## triclinic RuP4
optB88-vdW//rev-vdW-DF2 results
remark: on a k-mesh that can miss the band edges
calculated E_gap: 1.1 eV
experiment: band gap 0.64 eV (h, triclinic, powder, 400 to 550 K, thermal gap, twice the resistivity activation energy, resistivity vs temperature)

## TiO2 in the anatase structure, (001) epi layer, imposed strain = 50% of the fully clamped value on LaNiO3, sp. gr. I41/amd
GGA-PBEsol results
remark: not checked against measurements
calculated E_gap: 2.1 eV

## wurtzite AlN alloyed with Lu at 16.7% of the cation sites, (0001) film, 0% biaxial strain, Al40Lu8N48 SQS cell, homogeneous polarization switching via the h-BN-like structure
HSE06 on r2SCAN+rVV10 geometries results
calculated E_gap (at the transition state): 3.4 eV

## m-phase Hf0.5Zr0.5O2 with P21/c symmetry, lattice-matched to the polar phase's (101) plane under -2% biaxial strain, own minimum-energy orientation, cation disorder from a single Hf16Zr16O64 SQS
DFT-LDA results
remark: not checked against measurements; the monoclinic phase is strongly distorted
calculated E_gap: 4.3 eV

## HfO2:Gd (12.5 cat%) in the monoclinic P21/c phase with compensating V_O on 3.12% of sites, lattice-matched to the polar phase's (111) plane under +2% biaxial strain, own minimum-energy orientation, cation disorder from a single Hf28Gd4O62 SQS
r²SCAN results
remark: not checked against measurements; 4f levels left out
calculated E_gap (counting any defect levels): 4.3 eV

## rock salt AlN with Lu on 50% of the cation sites, stress-free, one quasi-random Al24Lu24N48 cell
HSE06 on r2SCAN+rVV10 geometries results
remark: this method missed its lab check
calculated E_gap (counting any defect levels): 2.2 eV

## charge-compensated Mg-doped tetragonal ZrO2 (P42/nmc) with Mg on 9.38% of cation sites and vacancies on 4.69% of O sites, unstressed, disorder represented by a single Zr29Mg3O61 quasirandom cell
HSE06 on r2SCAN+rVV10 geometries results
remark: not checked against measurements
calculated E_gap (counting any defect levels): 5.6 eV

## polar orthorhombic (Pca21) HfO2 with Ca on 6.25% of the cation sites and Mo on 6.25% of the cation sites, stress-free, one quasi-random Hf28Ca2Mo2O64 cell
r²SCAN results
remark: not checked against measurements
calculated E_gap (counting any defect levels): 2.2 eV

## wurtzite AlN alloyed with Zn and Ti at 8.33% and 8.33% of the cation sites, respectively, (0001) film, εxx = εyy = +1%, single SQS cell (Al40Zn4Ti4N48)
r²SCAN results
remark: the same calculation in HSE06 missed its lab check
calculated E_gap (counting any defect levels): 2.0 eV

## Gd,Sc-codoped t-ZrO2 (P42/nmc) with 3.12% Gd and 3.12% Sc on the cation sublattice and 1.56% of O sites vacant for charge compensation, unstressed, disorder represented by a single Zr30GdScO63 quasirandom cell
HSE06 on r2SCAN+rVV10 geometries results
remark: not checked against measurements; 4f levels left out
calculated E_gap (counting any defect levels): 5.6 eV

## Al,Ti-codoped t-ZrO2 (P42/nmc) with 12.5% Al and 6.25% Ti on the cation sublattice and 3.12% of O sites vacant for charge compensation, unstressed, disorder represented by a single Zr26Al4Ti2O62 quasirandom cell
HSE results
remark: not checked against measurements; the tetragonal cell is distorted, and is tetragonal only on average
calculated E_gap (counting any defect levels): 5.1 eV

## Mn-doped orthorhombic Pbcn HfO2 with 6.25% of cation sites doped and charge-compensating O vacancies on 3.12% of O sites, unstressed, disorder represented by a single Hf30Mn2O62 quasirandom cell
HSE06 on r2SCAN+rVV10 geometries results
remark: not checked against measurements
calculated E_gap (counting any defect levels): 3.4 eV